Q: What does PBE give for Pd1 Te2 (No. 164) ((0001) plane strained biaxially by -2%)?
A: The lowest zone-center optical phonon frequency (negative if imaginary) is 80.82 cm-1.

Task: estimate the PBE result for wurtzite InSb (No. 186) ((11-20) plane strained biaxially by +1%).
Answer: lowest zone-center optical phonon frequency (negative if imaginary) 30.58 cm-1

Q: What does SevenNet-l3i5 (machine-learned potential) give for S1 Se1 Zn2 (No. 115)?
A: The lowest zone-center optical phonon frequency (negative if imaginary) is 78.31 cm-1.

Task: estimate the PET-OMat-S (machine-learned potential) result for β-MoSi2 (P6222).
Answer: lowest zone-center optical phonon frequency (negative if imaginary) 178.9 cm-1